1. Cu3AuS2 (R32), +1.5% uniaxial strain along [0001]: mBJ calculated direct band gap 1.684 eV
2. CsAgF4 (P4/mmm): LDA V/N 17.3 A^3/atom
3. CsEuTe$_{2}$ (P6$_{3}$/mmc), +2.4% uniaxial deformation along [0001]: v2-sregTM density of states within about 0.2 eV of the Fermi energy 1.133 states/eV per atom, DOS spin polarization near E$_{F}$ 80.52 %, largest local magnetic moment (spin contribution) 6.284 μ_B
4. CdHgV$_{2}$O$_{6}$ (P1): HSE12s calculated VBM–CBM gap 2.13 eV
5. Ag$_{3}$Pd$_{5}$ (Imm2): PBEsol V/N 15.3 A^3/atom
6. Sr2Au2PAs (P-6m2): MACE-MPA-0 (machine-learned potential) elastic stiffness coefficient c$_{44}$ 27.59 GPa, ν$_{VRH}$ 0.262, polycrystalline longitudinal sound velocity 3.586 km s⁻¹, transverse sound velocity v$_{t}$ of the polycrystalline aggregate 2.036 km s⁻¹, Debye temperature from elastic wave velocities 232.5 K
7. RuRhCo2Al4 (I4/mmm), -1.5% biaxial strain in the (001) plane: r²SCAN density of states within about 0.2 eV of the Fermi energy 0.240 states/eV per atom, strain energy E$_{s}$ 7.321 meV/atom, half-trace of the in-plane stress tensor (compression negative) -6.468 GPa
8. perfluoronaphthalene (C$_{10}$F$_{8}$): rVV10 conduction-band effective mass 6.62 m₀